Simulation summary

| formula | space group | functional | largest Pockels coefficient [pm/V] | largest n3r [pm/V] | largest n3r over the permittivity along the field [pm/V] |
|---|---|---|---|---|---|
| BO9Tb3W | P63, no. 173 | DFT (r2SCAN) | 1.76 | 15.2 | 0.96 |
| N4SiSnZn2 | Pmn21, no. 31 | DFT (r2SCAN) | 0.60 | 8.09 | 0.73 |